DFT results

r²SCAN run on Fe4GaAl3 [#139] finished: magnetic moment per atom = 0.0 μ_B/atom
r²SCAN run on Co3Ga2Ge [#65] finished: incompressibility = 186 GPa
r²SCAN+rVV10 run on LiSn2Te3 [#164] finished: minimum plasma frequency over polarization directions = 3.20 eV, plasma frequency anisotropy ωp,mid/ωp,max along the principal axes = 1, solar absorption efficiency of a flat surface = 52 %, T_vis (daylight, 10 nm thick film) = 17 %, plasmonic FOM (−Re ε/Im ε) at 1064 nm = 0.00, R at 1064 nm = 35 %
Boltzmann equation in r²SCAN run on HfSbTe [#71] finished: off-diagonal share of the lattice thermal conductivity at 300 K from r2SCAN Boltzmann transport = 1.08 %, mean relative phonon linewidth at 300 K (r2SCAN) = 0.4 %
Boltzmann equation in r²SCAN run on CuAuS [#63] finished: off-diagonal share of the lattice thermal conductivity at 300 K from r2SCAN Boltzmann transport = 3.04 %, lattice thermal conductivity anisotropy ratio κ_max/κ_min at 300 K (BTE, r2SCAN) = 2.59, smallest principal value of the lattice thermal conductivity tensor at 300 K from the Boltzmann transport equation with r²SCAN = 1.64 W m-1 K-1, ⟨Γ/ω⟩ (phonon BTE, r2SCAN, 300 K) = 3.26 %, Tr(κL)/3 at 300 K from DFT (r2SCAN) and the Boltzmann transport equation = 2.99 W m-1 K-1
r²SCAN run on Ni2NbGa [#194], (11-21) surface finished: surface energy σ = 2.4 J m⁻²
r²SCAN+U run on chrysoberyl-type beryllium chromite finished: volume per atom = 9 Å³/atom
HSE06, with r²SCAN's spin-orbit correction run on GeTe2 [P21/c] finished: computed photodiode Eg = 1.06 eV
HSE run on KVO2(SO4)·H2O [#14] finished: magnetic moment per atom = 0.0 μ_B/atom
Meep, on r²SCAN run on V3Cr3Si2 [#155] finished: WGP extinction ratio at 193 nm = 19.6 dB, WGP transmittance at 193 nm = 30 %
r²SCAN run on TmRuZn [#74] (remark: 4f moments left out) finished: magnetic moment per atom = 0.2 μ_B/atom
r²SCAN run on Ca6Al2O [#12] finished: width of the energy window where the principal components of Re ε differ in sign = 0.27 eV, CIE 1976 a,b chroma = 4, color coordinate L* = 79, CIELAB a* = 2, CIELAB b* = 4, minimum plasma frequency over polarization directions = 1.64 eV
r²SCANh run on samarium orthoantimonate [#14] (remark: 4f levels left out) finished: computed bandgap energy = 4.2 eV
r²SCAN with independent particles and HSE06's gap, at 589 nm run on rutile tin dioxide finished: optical birefringence at λ = 589 nm (provided ħω is below the direct bandgap) = 0.073, n at 589 nm (for ħω < direct Eg) = 1.98
a photodiode's simulation (drift-diffusion, with HSE06's gap and AMSET on r²SCAN's bands) run on KSbSe2 [#2] finished: product of 3 dB bandwidth and QE = 0.00 GHz, QE at 780 nm = 0.00 %
r²SCAN run on Mg2CdSe3 [#9] finished: largest eigenvalue of κ_lat (r2SCAN, phonon BTE, T = 300 K) = 6.45 W m-1 K-1, κL(isotopically pure)/κL(natural) − 1 (r2SCAN, 300 K) = 2.71 %